With DFT-r2SCAN, we obtain for a (100)-oriented surface of Ir2Pt in I4/mmm, no. 139 (t_film = 8.2 Å) a density of states within about 0.2 eV of the Fermi level of 1.231 states/eV per atom. With r2SCAN+D3(BJ), we obtain for H4Hg2N2BrCl in Pmm2, no. 25 a bulk modulus of 34 GPa. Calculations on Cu2CdGeTe4 in I-42m, no. 121 with DFT (LDA) yield a calculated widest gap near the Fermi level of 0.261 eV and a calculated gap between filled and empty levels of 0.000 eV. Calculations on Mn(Fe) (6-fold site) in La2Fe3 in P-3m1, no. 164 (on 1 of 18 sublattice sites) with PBEsol+DMFT yield a largest lasting moment of a d shell in the paramagnet of 2.913 μB and a largest instantaneous moment of a d shell of 3.267 μB. Calculations on CaCrF5 in C2/c, no. 15 with DFT-r2SCAN yield a net moment of 0.43 μB per atom. With MS-B86bl, we obtain for neutral V(Au) in Pt4AuCu in P4/mmm, no. 123 (24-atom supercell, referenced to the pure elements) (remark: doubtful: it includes the strain energy of another functional's geometry) a defect formation energy of 1.02 eV. With r2SCAN+rVV10, we obtain for ordered Sn0.5Ge0.5S0.75Se1.25 in Pm, no. 6 (remark: doubtful) a hole mass (harmonic mean over directions) of 0.465 m_e. With DFT-r2SCAN, we obtain for Ti6VFe2Pt3N3 in C2/m, no. 12 a mean distance from V to its 2 nearest neighbours of 1.969 Å and a mean distance from Fe to its 2 nearest neighbours of 1.886 Å.